DFT results

We ran r2SCAN+U on Li2NpF8 (space group I4/mmm) and found that its mean net atomic charge of Li from Bader analysis is 0.94 e, its mean net atomic charge of Np from Bader analysis is 3.21 e and its mean net atomic charge of F from Bader analysis is -0.64 e.
We ran DFT (r2SCAN) on Na5PuO4 (space group C2/m) and found that its theoretical minimum vertical gap between the valence and conduction bands is 0.73 eV and its theoretical E_gap with SO coupling is 0.47 eV.